At the r2SCAN level, the (10-11) surface of CaPt6B2 in P6/mmm (3.6 Å film) shows a surface energy of 1.73 J/m².

According to r2SCAN, GdPdAl (10$\bar{1}$0) in P$\bar{6}$2m, no. 189 (6.2-Å-thick slab) (remark: doubtful: it includes the strain energy of another functional's geometry) has a surface energy of 1.37 J/m².

According to PBEsol, Ni$_3$Sn (100) in I4/mmm, no. 139 (3.8-Å-thick slab) has a surface energy of 1.85 J/m².

At the r2SCAN level, MoRu$_2$Ni (100) in Imm2, no. 44 (6.8-Å-thick slab) shows a surface energy of 2.89 J/m².

At the EAM (force field) level, Zr$_5$Fe$_4$Co (110) in P4/mmm, no. 123 (8.8-Å-thick slab) shows a surface energy of 2.28 J/m².

According to HSE03, BaSr$_8$Ca$_4$ (100) in I4/m, no. 87 (7.4-Å-thick slab) (remark: doubtful: it includes the strain energy of another functional's geometry) has a surface energy of 0.41 J/m².

According to PET-MAD-S 1.6+D3(BJ) (machine-learned potential), ordered Mg$_{0.5}$Hg$_{0.5}$Se (100) in Pna2$_1$, no. 33 (14.8-Å-thick slab) has a surface energy of 0.43 J/m².

According to HSE06, the (110) surface of NiAu4Zn3 in P4/mmm (6.6 Å film) (remark: doubtful: it includes the strain energy of another functional's geometry) has a surface energy of 0.92 J/m².